## Ru(0001) (bare) versus SiOCH, represented by methylated amorphous SiO<sub>2</sub> with 2.8 Si–CH<sub>3</sub> and 1.4 OH per nm², initial uptake of bis(cyclopentadienyl)cobalt with no inhibitor, precursor gas at 10 Pa
transition-state theory on optB88-vdW//r2SCAN+rVV10 (no better than guessing on published processes) results
remark: r2SCAN+rVV10 missed its lab check on sticking probabilities; first steps on ideal surfaces, not a film's selectivity; one patch of a glass that a learned potential made; the slab may have a lower form; this approach missed its lab check on selectivity; uptake on Ru(0001) may be too high
log10 of the uptake rate on Ru(0001) over that on SiOCH (150 °C): 11.9
log10 of the uptake rate on Ru(0001) over that on SiOCH (250 °C): 9.6
log10 of the uptake rate on Ru(0001) over that on SiOCH (350 °C): 8.0